DFT results

[RPBE//rev-vdW-DF2] the reaction Mo(Cp)* + H* → Mo* + CpH* on Mo(111) (remark: only an estimate, as no saddle converged): transition-state energy relative to the separately adsorbed reactants = 2.57 eV
[RPBE//rev-vdW-DF2] reaction Ru(cod)(CO)3* + O* → Ru(CO)3* + cyclo[CH(O)CH2CH2CHCHCH2CH2CH]* on Ru(0001), cod: 1,5-cyclooctadiene (remark: a ligand is bound by another atom than usual; the barrier may be too low, as DFT didn't follow the whole path; a much lower path may exist; only an estimate, as no saddle converged): transition-state energy relative to the separately adsorbed reactants = 3.55 eV